Computed values

We ran HSE on the (1 1 0) monoclinic TaW2Mo8 surface in C2/m (4.1 Å film) and found that its work function is 4.09 eV.
We ran r²SCAN on monoclinic MgCd2STeSe in C2/c and found that its average electron effective mass is 0.33 m0.
When monoclinic InGaS2 in Cm is calculated with rev-vdW-DF2 (remark: doubtful: it relaxed to a cell whose proportions differ from the given one's by over 8%), the average electron effective mass is 0.28 m0.
We ran r²SCAN on an indium substitutional on tantalum (In_Ta) in hexagonal Ba4Ta2O9 in P6_3/m (1 in 4) and found that its a-axis lattice constant is 6.064 Å, its unit cell dimension c is 16.99 Å, its doped-site bond distance d_avg, averaged over the 3 nearest neighbours is 2.099 Å and its lattice volume change on a per-atom basis is 1.730 %.
We ran N12 on SrTeO4 in C2/c and found that its theoretical band gap is 1.73 eV.
We ran SCAN+rVV10 on a cadmium substitutional on silver (Cd_Ag) (next to 8 Ag and 4 Cu) in trigonal Ag5Cu4 in P31m (20% Cd) and found that its DOS within ~0.4 eV of EF is 0.272 states/eV per atom.
We ran HSE on a sodium substitutional on silicon (Na_Si) in CsCl-type RuSi in Pm-3m (1 in 16) (remark: doubtful) and found that its DOS within ~0.4 eV of EF is 0.155 states/eV per atom.
When neutral antisite yttrium on the magnesium sublattice (Y_Mg) (site 1 of 2) in tetragonal Mg2Y3 in P4/mmm (40-atom cell, Y-rich) is calculated with r2SCAN+SOC (remark: doubtful: it includes the strain energy of another functional's geometry), the formation energy E_f is 0.64 eV.
We ran GGA-PBEsol on the (1 1 0) tetragonal VPd surface in P4/mmm (7.5 Å film) and found that its magnetization M is 0.32 μB/atom.
We ran GGA-PBEsol on rhombohedral Ta2Nb2C3 in R-3m and found that its cell volume per atom is 12.2 Å3/atom.
We ran GGA-PBEsol on Zr2PdZn2 in P4/mbm and found that its cell volume per atom is 17.3 Å3/atom.
We ran GGA-PBEsol on hexagonal MgRuAs in P-62m and found that its cell volume per atom is 15.4 Å3/atom.
When Ga substituting for Si (12-fold site) in C49 TiSi2 in Cmcm (1 in 36) is calculated with r²SCAN, the DOS within ~0.4 eV of EF is 0.257 states/eV per atom.
We ran TM on the (11-20) rhombohedral Bi2AsS surface in R-3m (4.0 Å film) and found that its theoretical band gap is 0.00 eV.
When orthorhombic Y2LuSc3Pd6 in Immm is calculated with HSE, the theoretical band gap is 0.00 eV.
We ran r²SCAN on a zirconium substitutional on magnesium (Zr_Mg) in antifluorite Mg2Si (1 in 32) and found that its ΔE_sub is 0.48 eV.
We ran r²SCAN on the (1 0 0) tetragonal Mg2YAu2 surface in I4/mmm (4.0 Å film) and found that its γ_surf is 1.05 J/m^2.
When a zinc substitutional on manganese (Zn_Mn) in orthorhombic Sr3MnN3 in Cmcm (1 in 4) is calculated with CAM-B3LYP, the theoretical largest eigenvalue gap in the neighborhood of the Fermi level is 4.068 eV, the theoretical highest occupied to lowest unoccupied eigenvalue gap is 4.068 eV, the total spin moment ms of the cell is 3 μB and the maximum spin magnetic moment on a single atom is 1.797 μB.
We ran HSE on a manganese substitutional on ruthenium (Mn_Ru) in triclinic Ba2LaRuO6 in P-1 (1 in 4) (remark: not the ground state; doubtful: it includes the strain energy of another functional's geometry) and found that its ΔE_sub is 0.23 eV.
When the (11-20) surface of KTe in P63/mmc (13.9 Å film) is calculated with HSE, the ionization potential is 4.30 eV.
We ran r²SCAN on a neutral palladium vacancy (V_Pd) (8-fold site) in tetragonal Ca2ScPd3As4 in P-4m2 (40-atom cell, from the pure elements) and found that its formation energy E_f is 1.38 eV.
We ran PET-OMat-S (machine-learned potential) on the (11-20) rhombohedral LaNiSi2 surface in R-3m (7.8 Å film) and found that its γ_surf is 1.16 J/m^2.
When the (1 1 0) tetragonal Zr4VN4 surface in I4/m (9.8 Å film) is calculated with MS-PBEl, the work function is 2.30 eV.
We ran LDA on tetragonal YVO4 in I4_1/amd and found that its average electron effective mass is 1.02 m0.